Simulation summary

- monoclinic rubidium cadmium iron chloride Rb2CdFeCl6 in C2/m, monoclinic: r2SCAN+U+rVV10 average QTAIM charge of Rb 0.88 e, average QTAIM charge of Cd 1.22 e, average QTAIM charge of Fe 1.37 e, average QTAIM charge of Cl -0.72 e
- Mo6InS8 Chevrel phase: r2SCAN unscreened free-electron (Drude) plasma energy 1.66 eV, minimum unscreened plasma energy over polarizations 1.46 eV, lowest plasmon excitation energy 21.98 eV, absorptance averaged over the solar spectrum in the opaque limit 57 %, visible light transmittance of a 10 nm film 32 %, hyperbolic spectral bandwidth Δ(ħω) 0.00 eV
- triclinic TaCuPS5 in P-1, triclinic: r2SCAN+rVV10 mean atoms-in-molecules (AIM) basin volume for Cu 12.8 Å^3, mean atoms-in-molecules (AIM) basin volume for Ta 12.6 Å^3, mean atoms-in-molecules (AIM) basin volume for P 10.1 Å^3, mean atoms-in-molecules (AIM) basin volume for S 26.4 Å^3
- Mg4Pt2Au in R-3m: r2SCAN bulk resistivity times mean free path along the axis where the product is largest 16.3 ×10⁻¹⁶ Ω m²